Compound; Space group; System; Theory; Remark; Result; lab value
TaCr2AlC2; P63/mmc; -; HSE06; without LO-TO splitting; highest-frequency Γ mode without LO–TO splitting 699 cm^-1; -
NbCrSe5; P21/m; -; LDA; -; computed energy gap 0.0 eV; -
Ni3AuSn3; Cm; -; MACE-MPA-0 (machine-learned potential); -; bulk modulus B 98 GPa; -
Ni2Cu5; R-3m; -; optPBE-vdW; -; "density of states within about 0.2 eV of the Fermi energy 0.785 states/eV per atom; spin polarisation of the electronic states near the Fermi level -50.73 %; maximum site-projected spin moment 0.444 Bohr magnetons"; -
Co2AlSn; I4/mmm; -; PBEsol; -; "density 8.354 g/cm^3; nearest-neighbor distance averaged over all atoms 2.522 Å; cell parameter a 8.411 Å; c 5.925 Å"; -
MgLaNi2As2; P-3m1; -; mBEEF; -; ΔHf -0.9 eV atom⁻¹; -
ordered Fr2KI0.5Cl2.5; P-3m1; 6 GPa; PBEsol; -; electron effective mass m* 0.38 m₀; -
WOF4; C2/c; -; r²SCAN+rVV10; -; ΔHf -2.8 eV atom⁻¹; WOF4 (monoclinic, C2/m): formation enthalpy -1394.5 kJ/mol (298 K)
dolomite CaMgC2O6; -; -0.8% uniaxial deformation along [11-20]; PBEsol; doubtful; harmonic mean of the directional hole effective masses 3.724 m₀; -
TiRuFeGe; F-43m; -; r2SCAN; -; ΔHf -0.5 eV atom⁻¹; -
AgNaZnSiTe4; I-4; lattice fixed to that of AgCuZnSiTe4; HSE06; -; computed energy gap 1.4 eV; -
ilmenite MgTiO3; -; -3% uniaxial deformation along [0001]; r2SCAN; -; computed energy gap 4.0 eV; unstrained MgTiO3 (geikielite, R-3): band gap 3.7 eV